Computed values

DFT (r2SCAN) gives Ce2PH4 (space group R-3m) a mean Bader charge (Ce) of 1.81 e, a mean Bader charge (P) of -1.34 e and a mean Bader charge (H) of -0.57 e.